{"compound": "an adlayer of CH3O on Al-terminated RuAl(100)", "system": "1.07 nm² cell", "method": "rev-vdW-DF2", "Φ(θ = 0.9 nm⁻²) [eV]": 3.24, "mean atoms-in-molecules (Bader) net charge per adsorbate at 0.9 per square nanometre [e]": -0.95, "Φ(θ = 2.8 nm⁻²) [eV]": 2.98, "mean atoms-in-molecules (Bader) net charge per adsorbate at 2.8 per square nanometre [e]": -0.93, "Φ(θ = 5.6 nm⁻²) [eV]": 3.56, "mean atoms-in-molecules (Bader) net charge per adsorbate at 5.6 per square nanometre [e]": -0.89}
{"compound": "near-interface Si dangling bond (back bonds: 2 Si, 1 O) in HfO2 on Si(001)", "system": "0.6 Å into the Si from interface 2, the lower (001) face of Si against HfO2, total charge 0, reaction: Si• + NH3 → Si-NH2 + H", "method": "r²SCAN + transition-state theory with a kT/h prefactor", "remark": "one path at one site in one model; the bonds that change differ from those named; the released atom ends up bonded, not free; not checked against measurements", "log10(k_rev/s⁻¹) with zero-point energy correction at 125 °C": 6.9, "log10(k_rev/s⁻¹) with zero-point energy correction at 400 °C": 9.6}